Calculated properties

Within r²SCAN+U, cubic BiCu3Co4O12 (space group Im-3) is found to have a formation enthalpy of -0.97 eV/atom. monoclinic C6H18N2O10Te2V2 (space group P2_1/c) was studied in r²SCAN+U+rVV10, where its formation enthalpy equals -0.79 eV/atom. tetragonal Ti2V2Mn (space group I4/mmm) was studied in r²SCAN, where its formation enthalpy equals -0.01 eV/atom. Within r²SCAN+rVV10, TlBaNbS4 (space group Pnma) is found to have a formation enthalpy of -1.41 eV/atom. La6AuGa (space group I4/mmm) was studied in r²SCAN, where its formation enthalpy equals -0.36 eV/atom. Within r²SCAN, rhombohedral CaCo12B6 (space group R-3m) is found to have a formation enthalpy of -0.19 eV/atom. tetragonal Fe3Co4Ge (space group P4/mmm) was studied in r²SCAN, where its formation enthalpy equals -0.21 eV/atom. Within r²SCAN, Sc8CoZn2 (space group C2/m) is found to have a formation enthalpy of -0.19 eV/atom. Within r²SCAN+U, triclinic Li2FeV(PO4)2(OH)2 (space group P-1) is found to have a formation enthalpy of -2.26 eV/atom. hexagonal CeRuSnH2 (space group P6_3/mmc) was studied in r²SCAN, where its formation enthalpy equals -0.53 eV/atom. Within r²SCAN, simple cubic As is found to have a formation enthalpy of 0.16 eV/atom. In the lab, As (yellow) shows a formation enthalpy of 14.6 kJ/mol, or 0.151 eV/atom (relative to gray arsenic). Within r²SCAN+U, monoclinic K2NpSnCl8 (space group P2/m) is found to have a formation enthalpy of -1.88 eV/atom. Within r²SCAN, tetragonal CsKPdH2 (space group I4mm) is found to have a formation enthalpy of -0.29 eV/atom. trigonal BaSrAl4O8 (space group P-31m) was studied in r²SCAN, where its formation enthalpy equals -3.33 eV/atom. Within r²SCAN, Ba2MgPt4Sb3 (space group P-4m2) is found to have a formation enthalpy of -0.92 eV/atom. Within r²SCAN+rVV10, triclinic CuSeO4·5H2O (space group P-1) is found to have a formation enthalpy of -0.98 eV/atom. Experimentally, it has a formation enthalpy of -466.96 kcal/mol for CuSeO4(H2O)5 (298 K). Within r²SCAN, tetragonal Ag12Al3Sn (space group P4/mmm) is found to have a formation enthalpy of 0.00 eV/atom. Within r²SCAN, tetragonal CaPd7Bi2 (space group I4/mmm) is found to have a formation enthalpy of -0.33 eV/atom. rhombohedral NaRuO3 (space group R-3) was studied in r²SCAN, where its formation enthalpy equals -1.41 eV/atom. Within r²SCAN+rVV10, CsTlY2S4 (space group P-6m2) is found to have a formation enthalpy of -1.96 eV/atom. monoclinic EuVO3Cl (space group P2_1/c) was studied in r²SCAN, where its formation enthalpy equals -2.87 eV/atom. monoclinic Hf2FeSi2 (space group C2/m) was studied in r²SCAN, where its formation enthalpy equals -0.75 eV/atom. Within r²SCAN+rVV10, monoclinic Sc3SbTe2 (space group C2/c) is found to have a formation enthalpy of -1.27 eV/atom. Within r²SCAN+rVV10, C9H13ClCuN2O3 (space group P21) is found to have a formation enthalpy of -0.34 eV/atom.